Compound	Space group	Method	Remark	Result
NaLiMgS₂	P3m1	MS1	doubtful	hole effective mass (harmonic mean over directions) 1.138 m_e
BaSe₃	P4/mbm	r²SCAN	-	hole effective mass (harmonic mean over directions) 0.698 m_e; E − E(P-421m) 97.67 meV per atom
SiSbSe₃	R-3	rVV10	doubtful: the gap is so narrow that the bands may be inverted	hole effective mass (harmonic mean over directions) 0.213 m_e
MgAlInS₄	P222	AM05	-	hole effective mass (harmonic mean over directions) 1.339 m_e
MoWO₆	P4/n	GGA-PBEsol	doubtful	hole effective mass (harmonic mean over directions) 1.833 m_e
Ca₂Zr₃O₈	C2/m	GGA-PBEsol	doubtful	hole effective mass (harmonic mean over directions) 1.953 m_e
KIrSe₂	R3m	mBEEF	-	hole effective mass (harmonic mean over directions) 0.954 m_e
In₂Al₃GaAs₄Sb₂	Cm	HSE	-	hole effective mass (harmonic mean over directions) 0.161 m_e; alloy formation enthalpy from the Cm parent compounds InGa₂As₂Sb and InAl₂As₂Sb 0.855 meV per atom
SrSnS₃	R-3c	LDA (VWN)	-	hole effective mass (harmonic mean over directions) 0.441 m_e
Ti₂Ni₂GeSi	R3m	TM	doubtful	hole effective mass (harmonic mean over directions) 1.040 m_e
Al₂GaB₂P₅	Cm	LDA	doubtful: the gap is so narrow that the bands may be inverted	hole effective mass (harmonic mean over directions) 0.417 m_e
KLiMg₂Bi₂	P4mm	GGA-PBEsol	doubtful	hole effective mass (harmonic mean over directions) 0.336 m_e
La₂CuPS₅	Ima2	r²SCAN	doubtful	hole effective mass (harmonic mean over directions) 1.887 m_e
Mg₃HgZn₄Se₈	P3m1	GGA-PBEsol	-	hole effective mass (harmonic mean over directions) 0.305 m_e; isotropic shear modulus μ (Hill approximation) 18.91 GPa; E_VRH 50.89 GPa; elastic constant C11 81.02 GPa; elastic constant C12 43.47 GPa
KN₃	R-3m	r²SCAN	-	hole effective mass (harmonic mean over directions) 2.340 m_e
Sr₆Bi₃I₂Br	C2/m	HISS	-	hole effective mass (harmonic mean over directions) 0.429 m_e; isotropic shear modulus μ (Hill approximation) 12.68 GPa; E_VRH 31.97 GPa; ω_max(Γ) of the simulation cell 135.3 cm⁻¹; alloy formation enthalpy from the R-3m parent compounds Sr₂BiI and Sr₂BiBr 3.949 meV per atom; isotropic Poisson ratio (VRH) 0.260
Li₂YLuS₄	I-4m2	LDA	-	hole effective mass (harmonic mean over directions) 0.516 m_e
Rb₂PdF₃Br	Amm2	optB88-vdW	doubtful	hole effective mass (harmonic mean over directions) 2.442 m_e
SrCaHf₃O₈	Cm	r²SCAN	doubtful	hole effective mass (harmonic mean over directions) 2.523 m_e
BaPtSe₆	P-1	MS2	-	hole effective mass (harmonic mean over directions) 0.923 m_e
CsInS2	R-3m	mTASK	-	hole effective mass (harmonic mean over directions) 0.830 m_e
CsRbTeF₆	P3	GGA-PBEsol	doubtful	hole effective mass (harmonic mean over directions) 6.295 m_e
NaGaGeSe3S	P1	GGA-PBEsol	-	hole effective mass (harmonic mean over directions) 0.778 m_e; isotropic shear modulus μ (Hill approximation) 9.56 GPa; E_VRH 25.01 GPa; ω_max(Γ) of the simulation cell 367.4 cm⁻¹; alloy formation enthalpy from the I-4 parent compounds NaGaGeS₄ and NaGaGeSe₄ -0.154 meV per atom; isotropic Poisson ratio (VRH) 0.308
MgSbTe2Br	C2/m	GGA-PBEsol	-	hole effective mass (harmonic mean over directions) 0.443 m_e; isotropic shear modulus μ (Hill approximation) 15.08 GPa; E_VRH 37.73 GPa; isotropic Poisson ratio (VRH) 0.251; longitudinal sound velocity vl (polycrystalline) 2.947 km/s